Calculated properties

| Formula | Space group | System | Theory | Static dielectric constant used in AMSET | Effective polar phonon energy [meV] |
|---|---|---|---|---|---|
| AlWO₄ | C2/m, monoclinic | - | phonons at Γ and the response to a field (r2SCAN+U) | 20.2 | 82 |
| SrCuScTe₃ | Cmcm, orthorhombic | - | phonons at Γ and the response to a field (r2SCAN+rVV10) | 20.0 | 22 |
| Mo2Te3Se | P3m1 | - | phonons at Γ and the response to a field (r2SCAN+rVV10) | 16.1 | 30 |
| ordered CdTe₀.₂S₀.₈ | I4̄, tetragonal | temperature: 600, bands: hse06, carriers: electrons, doping: 19 | phonons at Γ and the response to a field (r2SCAN) | 9.7 | 32 |
| La₃Cu₃Sb₄ | I4̄3d, cubic | - | phonons at Γ and the response to a field (r2SCAN) | 27.5 | 17 |
| ordered Hg₀.₂₅Zn₀.₇₅Te | I4̄2m, tetragonal | temperature: 600, bands: hse06, carriers: electrons, doping: 19 | phonons at Γ and the response to a field (r2SCAN+rVV10) | 12.5 | 17 |
| Rb₂Te₃ | Pnma, orthorhombic | - | phonons at Γ and the response to a field (r2SCAN+rVV10) | 12.6 | 13 |
| In₂Ga₃As₃S₃ | P31m, trigonal | temperature: 900, bands: hse06, carriers: electrons, doping: 19 | phonons at Γ and the response to a field (r2SCAN) | 11.3 | 35 |
| ordered AlSb₀.₇₅As₀.₂₅ | P4̄3m, cubic | - | phonons at Γ and the response to a field (r2SCAN+rVV10) | 11.3 | 43 |
| CuGa₂AsTe₂ | I4̄m2, tetragonal | temperature: 300, bands: hse06, carriers: holes, doping: 19 | phonons at Γ and the response to a field (r2SCAN+rVV10) | 14.1 | 28 |
| Sr2CeO4 | Pbam | - | phonons at Γ and the response to a field (r2SCAN) | 15.2 | 59 |
| Mg₃BN₃ | P6₃cm, hexagonal | temperature: 900, bands: hse06, carriers: holes, doping: 19 | phonons at Γ and the response to a field (r2SCAN) | 8.4 | 67 |
| LaPN₂ | C2/c, monoclinic | - | phonons at Γ and the response to a field (r2SCAN) | 15.3 | 49 |
| Cu₂CdGeTe₂S₂ | C2, monoclinic | - | phonons at Γ and the response to a field (r2SCAN) | 14.1 | 24 |
| monoclinic Cu₂SiS₃ | - | - | phonons at Γ and the response to a field (r2SCAN+rVV10) | 9.7 | 49 |
| AgZnGaTe3 | Cm | - | phonons at Γ and the response to a field (r2SCAN+rVV10) | 11.8 | 24 |
| K2Mg3SiP4 | C222 | - | phonons at Γ and the response to a field (r2SCAN) | 12.4 | 23 |
| ordered CdTe₀.₈S₀.₂ | I4̄, tetragonal | temperature: 600, bands: hse06, carriers: electrons, doping: 19 | phonons at Γ and the response to a field (r2SCAN) | 10.6 | 23 |
| ZnGa₂GeN₄ | I4̄2m, tetragonal | - | phonons at Γ and the response to a field (r2SCAN) | 10.0 | 87 |
| ScRhTe | F4̄3m, cubic | - | phonons at Γ and the response to a field (r2SCAN) | 20.3 | 29 |
| ordered Mg₀.₅Zn₀.₅S | Pna2₁, orthorhombic | temperature: 900, bands: hse06, carriers: electrons, doping: 19 | phonons at Γ and the response to a field (r2SCAN) | 7.4 | 47 |
| CaFe2O4-type BaLa₂O₄ | - | - | phonons at Γ and the response to a field (r2SCAN) | 28.0 | 54 |
| Sr₃Ga₂P₄ | C2/c, monoclinic | - | phonons at Γ and the response to a field (r2SCAN+rVV10) | 16.0 | 31 |
| Ag2SiSe3 | Cmc21 | - | phonons at Γ and the response to a field (r2SCAN) | 10.5 | 19 |